Simulation summary

1. perovskite yttrium chromite: HSE06, on the structure from r²SCAN+U, of the electrons alone, at long wavelengths n_max − n_min 0.034, refraction index 2.144
2. Al₈SbAs₇ (F-43m, no. 216): r²SCANh, of the electrons alone, at long wavelengths n_max − n_min 0.000, refraction index 2.854